DFT results

According to RPBE + dilute-defect thermodynamics, a Pt interstitial in Pt-Al compound PtAl2 (No. 225) (remark: not checked against measurements) has an effective formation energy at low temperature (stoichiometric crystal) of 0.60 eV.

According to PBEsol, Ce-doped t-HfO2 (P42/nmc, 12.5% Ce on cation sites) (epitaxially strained to the (111) plane of the polar phase at +2% biaxial strain, in its own lowest-energy orientation, single Hf28Ce4O64 SQS) (remark: not checked against measurements; the tetragonal cell is distorted, and is tetragonal only on average) has a shortest edge of the pseudocubic cell of 5.121 Å, a middle edge of the pseudocubic cell of 5.150 Å and a longest edge of the pseudocubic cell of 5.235 Å.